{"formula": "Ti5Si3", "sg": "P6_3/mcm", "measured": "a = 7.448, c = 5.114 Å (hexagonal)", "xc": "r2SCAN", "unit-cell edge length a [Å]": 7.452, "c-axis lattice parameter [Å]": 5.116}